Formula  Symmetry  Functional  Volume [Å³ per atom]
orthorhombic Mo2WNb  Cmm2  PET-MAD-S 1.6 (machine-learned potential)  16.3
monoclinic TiZrO4  P2/c  SevenNet-0 (machine-learned potential)  13.3